Calculated properties

ZnCa2Ge3 (Pmm2, orthorhombic); r²SCAN; states at the Fermi level 0.28 per eV per atom
Ag2LaSr (Fm-3m, cubic); r²SCAN; unscreened plasma energy of free electrons 4.26 eV; lowest plasmon 8.66 eV; plasmonic quality −ε1/ε2 at 633 nm 0.02; sunlight absorbed by an opaque piece 42 %; daylight through a 10 nm film 49 %; mean interband ε2 from 800 to 2500 nm 26